- Gd2Ni2Si5Ge [Amm2]: PET-OMat-S (machine-learned potential) min. optical phonon freq. at Γ (imag. as negative) 75.27 cm-1
- Sr2ScTaO6 [P4/mmm]: MACE-MPA-0 (machine-learned potential) Voigt–Reuss–Hill shear modulus 94.71 GPa, modulus of elasticity (Hill average) 234.8 GPa, single-crystal elastic constant C11 268.7 GPa, single-crystal elastic constant C12 98.03 GPa, single-crystal elastic constant C13 77.98 GPa, single-crystal elastic constant C33 307.5 GPa
- Ir4Ni [R-3m]: DFT (r2SCAN) min. optical phonon freq. at Γ (imag. as negative) 69.42 cm-1
- LaAu2InO4 [P-3m1]: DFT (r2SCAN) min. optical phonon freq. at Γ (imag. as negative) 20.53 cm-1
- NbVF6 [I4/mmm], +4.5% biaxial strain in the (001) plane: DFT-PBEsol D(E) averaged from about 0.4 eV below to about 0.4 eV above EF 0.479 states/eV per atom, highest zone-center phonon frequency of the computed cell 551.7 cm-1, highest spin magnetic moment among all atomic sites 2.087 μB, strain energy 43.99 meV per atom, average in-plane stress (σxx + σyy)/2 (tensile > 0) 8.800 GPa
- Nb2IrRh [P4/mmm]: DFT-PBEsol single-crystal elastic constant C13 193.8 GPa, single-crystal elastic constant C33 439.0 GPa, single-crystal elastic constant C44 131.4 GPa, ħω_p (directional average) 7.168 eV, intraband plasma frequency ωp (E ∥ ab) 7.604 eV, ħω_p,c 6.205 eV
- wolframite InTaO4 [P2/c], +2.25% shear strain between [100] and [010]: MACE-MPA-0 (machine-learned potential) strain energy 1.019 meV per atom, shear stress τ 1.168 GPa
- Ru2NiAl3 [P-3m1], at 5 GPa: hybrid DFT (HSE06) calculated band-gap energy 0.00 eV
- YNiP [P63/mmc]: DFT (r2SCAN) D(E) averaged from about 0.2 eV below to about 0.2 eV above EF 0.482 states/eV per atom
- CdI2-type hafnium(IV) selenide, -1.5% uniaxial strain along [11-20]: r2SCAN+D3(BJ) (remark: without LO-TO splitting) highest phonon wavenumber at q = 0 (without LO–TO splitting) 226 cm-1
- PtGa [P63/mmc]: CHGNet 0.3.0 (machine-learned potential) volume per atom 17.2 Å^3/atom
- Hf2NbPt [Fm-3m]: r2SCAN+D3(BJ) volume per atom 18.0 Å^3/atom
- CuAlSnSe4 [I-4]: hybrid DFT (HSE06) (remark: without LO-TO splitting) highest phonon wavenumber at q = 0 (without LO–TO splitting) 351 cm-1
- CaMg5Se6 [C2/m], -0.5% biaxial strain in the (100) plane: DFT-PBEsol static k value 17.1
- Ba4CaO5 [I4/m]: hybrid DFT (HSE06) bulk modulus 77 GPa
- Cu3Ge (tricopper germanide) [P63/mmc]: hybrid DFT (HSE06) D(E) averaged from about 0.2 eV below to about 0.2 eV above EF 0.233 states/eV per atom